First-principles data

rock-salt lutetium monosulfide in Fm3̄m, no. 225, -0.75% biaxial strain in the (001) plane
functional: PBEsol
ρ: 9.327 g/cm^3
average nearest-neighbor distance: 2.634 Å
shortest Lu–neighbor distance in the first coordination shell: 2.634 Å
maximum distance from Lu to its first-shell neighbors: 2.657 Å
strain along the (001) plane normal: 0.128 %